Calculated properties

Task: estimate the r²SCAN result for Li3Pr2(BO3)3 (space group P2_1/c, #14).
Answer: elastic constant (C46) -4.5 GPa

Task: estimate the r²SCAN result for TaWIr2 (space group Pmmm, #47).
Answer: permittivity at 633 nm (ε1) 12 and permittivity at 633 nm (ε2) 22

Q: What does r²SCAN give for the 99Ru Mössbauer resonance in LaRuIn4 (space group Pmma, #51)?
A: The isomer shift against Ru metal (Ru) is -0.56 mm/s and the quadrupole coupling (Ru) is -0.02 mm/s.

Task: estimate the r2SCAN+U result for BaMn2Fe4O11 (space group Cc, #9).
Answer: elastic constant (C11) 339 GPa, elastic constant (C12) 134 GPa, elastic constant (C13) 113 GPa, elastic constant (C22) 344 GPa, elastic constant (C23) 106 GPa and elastic constant (C33) 193 GPa